DFT results

[GGA-PBEsol] Ge1 Pb1 Si1 Sn1 (Pm, no. 6), 1/1 superlattice: average distance between Ge and its 4 nearest neighbours = 2.605 Å, average distance between Sn and its 4 nearest neighbours = 2.735 Å